Simulation summary

## CdCr2SnO6 (R3), gallium substituting for cadmium, 1 in 4
DFT (PBEsol) results
remark: doubtful: the moment doesn't fit the electron count, so bands are partly filled on this k-mesh
total spin moment ms of the cell: 24.48 Bohr magnetons
maximum atom-resolved spin moment: 2.872 Bohr magnetons

## Mg3Cd4S4Se3 (P1), bismuth substituting for sulfur (next to 1 Cd and 3 Mg), 1 in 8
WC results
total spin moment ms of the cell: 1 Bohr magnetons
maximum atom-resolved spin moment: 0.540 Bohr magnetons

## kesterite CZGeS (I-4), tungsten substituting for zinc, 1 in 4
DFT-LDA results
total spin moment ms of the cell: 0.029 Bohr magnetons
maximum atom-resolved spin moment: 0.013 Bohr magnetons

## wurtzite ZnSe (P63mc), Ge substituting for Se, 1 in 18
DFT (PBEsol) results
remark: doubtful
total spin moment ms of the cell: 0.250 Bohr magnetons
maximum atom-resolved spin moment: 0.051 Bohr magnetons